Calculated properties

Pt7Ni3 (C2/m), no spin by r²SCAN -> theoretical VBM–CBM gap 0.00 eV
Ta₂HfVC₃ (Cm, no. 8) by PET-OMat-S (machine-learned potential) -> softest optical mode frequency at q = 0 (negative if unstable) 135.2 1/cm
Mo₃Rh₂Ni (P6̄m2, no. 187) by vdW-DF-C09 (remark: doubtful: it includes the strain energy of another functional's geometry) -> formation enthalpy -0.03 eV per atom
ordered Sn₀.₅Ge₀.₅ (C2/m, no. 12), -1.6% biaxial strain in the (001) plane by r²SCAN -> distance from Sn to its farthest first-shell neighbor 2.828 Å, ε_zz (z normal to the (001) plane) 1.102 %